First-principles data

Task: estimate the DFT (PBE) result for Mn$_{2}$NiSe$_{4}$ (Fd$\bar{3}$m, No. 227) (+0.75% uniaxial strain along [001]) (remark: doubtful).
Answer: total magnetic moment per atom 0.83 μB/atom

Task: estimate the DFT (PBE) result for ordered Ba0.5Ca0.5CrO3 (P4/mmm) (ε_biax = -2% in the (001) plane) (remark: not the ground state; doubtful).
Answer: total magnetic moment per atom 0.40 μB/atom